Simulation summary

Task: estimate the r2SCAN result for YbAu (100) (space group Pnma, orthorhombic) (top layer Au, then Yb).
Answer: surface formation energy 1.0 J/m^2

Task: estimate the r2SCAN+rVV10 result for Rb$_2$Hg$_3$S$_4$ (space group Ibam, orthorhombic).
Answer: mean atomic volume 27 Å3/atom

Task: estimate the HSE06 result for SrP$_3$ (110) (space group C2/m, monoclinic) (top layer Sr, then P, from the bulk band edges).
Answer: electron affinity χ 2.9 eV

Task: estimate the HSE06 result for the hafnium-gallium pair (Hf$_{\mathrm{Si}}$–Ga$_{\mathrm{Si}}$) in alpha-quartz SiO$_2$ (remark: Ga_Si–Hf_Si(0) has rearranged away from the named sites).
Answer: pairing energy for (Ga$_{\mathrm{Si}}$-Hf$_{\mathrm{Si}}$)$^{×}$ from Ga$_{\mathrm{Si}}^{×}$ + Hf$_{\mathrm{Si}}^{×}$ (positive means attraction) 0.35 eV